organosilicate glass (SiCOH) with one methyl group to each Si (modelled as Si22C22O33H66), reaction Si-O + CH3OH → Si-OCH3 + H-O of one molecule with one Si-O bond, at one 1.63 Å bond picked for a low transition state, with the attacked Si bonded to 3 O and 1 C, and the leaving O to 2 Si at an angle of 132° to the bond, at the transition state; r2SCAN+rVV10 (remark: the glass is a bond-switching model; the highest of 2 saddles); magnitude of the imaginary frequency with all other glass atoms fixed: 261 cm⁻¹; Si(attacked)–O(leaving) distance: 1.82 Å; Si(attacked)–O(molecule) distance: 1.87 Å; interatomic distance between the reacting molecule's O and the migrating H: 1.51 Å; distance d(O–H) between the leaving and transferred atoms: 1.04 Å
InGaZnO4 (amorphous), reaction Ga-O + H2O → Ga-OH + H-O of one molecule with one Ga-O bond, TS, typical Ga–O bond of 1.84 Å, attacked Ga: 4 O, leaving O: 2 Ga, 1 Zn at 118°, 122° to the bond; r2SCAN+rVV10 (remark: a learned potential made the glass; other bonds change too; the attacked bond doesn't fully break); magnitude of the imaginary frequency with all other glass atoms fixed: 608 cm⁻¹; Ga(attacked)–O(leaving) distance: 1.91 Å; Ga(attacked)–O(molecule) distance: 2.56 Å; interatomic distance between the reacting molecule's O and the migrating H: 1.26 Å; distance d(O–H) between the leaving and transferred atoms: 1.19 Å
Nb2O5 (amorphous), reaction Nb-O + H2 → Nb-H + H-O of one molecule with one Nb-O bond, at one 1.88 Å bond picked for a low transition state and for a low product, with the attacked Nb bonded to 5 O, and the leaving O to 2 Nb at an angle of 99° to the bond, at the transition state; r2SCAN+rVV10 (remark: a learned potential made the glass; reducing the cations instead may be far more favourable; the attacked bond doesn't fully break); magnitude of the imaginary frequency with all other glass atoms fixed: 1111 cm⁻¹; Nb(attacked)–O(leaving) distance: 2.08 Å; Nb(attacked)–H(attacking, from the molecule) distance: 1.95 Å; H···H distance (attacking atom of the molecule to transferred atom): 0.96 Å; distance d(O–H) between the leaving and transferred atoms: 1.29 Å
borophosphosilicate glass with three B and two P to 14 Si (modelled as Si28B6P4O75), reaction B-O + H2S → B-SH + H-O of one molecule with one B-O bond, at one 1.37 Å bond picked for a low transition state, with the attacked B bonded to 3 O, and the leaving O to 1 B and 1 Si at an angle of 127° to the bond, at the transition state; r2SCAN+rVV10 (remark: the glass is a bond-switching model); magnitude of the imaginary frequency with all other glass atoms fixed: 1023 cm⁻¹; B(attacked)–O(leaving) distance: 1.57 Å; B(attacked)–S(molecule) distance: 2.10 Å; interatomic distance between the reacting molecule's S and the migrating H: 1.62 Å; distance d(O–H) between the leaving and transferred atoms: 1.23 Å